DFT results

r²SCAN run on K4HfCS6 (Imm2), (010) surface, 11.3 Å film finished: CBM depth below vacuum = 3.02 eV
PBEsol+D3(BJ) run on Ga2Al3Sb4As (R3m), (11-20) surface, 8.7 Å film finished: CBM depth below vacuum = 3.94 eV
r²SCAN run on monoclinic SnGeSb4Te8 (P2/m, no. 10), two-dimensional structure, 2L finished: CBM depth below vacuum = 4.16 eV
PW91 run on trigonal MgZn3S2Se2 (P3m1, no. 156), (11-20) face, t_film = 6.0 Å finished: CBM depth below vacuum = 3.63 eV
PBEsol run on hexagonal ScGa3C3 (P-6m2, no. 187), (11-20) face, t_film = 8.6 Å finished: CBM depth below vacuum = 3.72 eV
vdW-DF-cx run on AgCl, (110) thin film, ~10 Å thick, outermost Ag replaced by Cu finished: CBM depth below vacuum = 4.89 eV
HSE06@PBE run on 3R-MoS2 (R3m), sheet, 3 layers (remark: doubtful) finished: CBM depth below vacuum = 3.87 eV; vs experimental value: MoS2 (P63/mmc): electron affinity 4 eV
optB88-vdW run on tetragonal HfO2 (P42/nmc, no. 137), (1 0 0) face, t_film = 5.3 Å finished: CBM depth below vacuum = 2.50 eV; vs experimental value: HfO2 (phase not stated): electron affinity 2.7 eV
HSE06@PBE run on monoclinic HfZrSe4 (P21/m, no. 11), two-dimensional structure, 2L (remark: doubtful: the step to a band edge, which was taken from another method's bands, may not hold here) finished: CBM depth below vacuum = 4.75 eV
rev-vdW-DF2 run on zinc-blende BP, (1 1 0) face, t_film = 16.0 Å finished: CBM depth below vacuum = 5.27 eV
PBE run on orthorhombic Ga2AlP3 (Imm2, no. 44), (0 1 0) face, t_film = 11.7 Å finished: CBM depth below vacuum = 4.31 eV
PBEsol run on α-CdSO4 (Pmn21, no. 31), (1 0 0) face, t_film = 9.8 Å finished: CBM depth below vacuum = 4.71 eV
PBEsol run on orthorhombic WPSb (Cmc21, no. 36), (0 1 0) face, t_film = 6.0 Å finished: CBM depth below vacuum = 4.67 eV
HSE06@PBE run on SnSiO4 (P-421m), (100) surface, 4.5 Å film finished: CBM depth below vacuum = 4.86 eV
optB86b-vdW run on cubic CdF2, (1 1 0) face, t_film = 7.5 Å finished: CBM depth below vacuum = 4.43 eV; vs experimental value: CdF2 (fluorite, Fm-3m): electron affinity 4 eV (single crystal, photoemission yield)
HSE06 run on trigonal SnSi3 (P3m1, no. 156), (11-20) face, slab thickness 8.0 Å, H-passivated finished: CBM depth below vacuum = 2.93 eV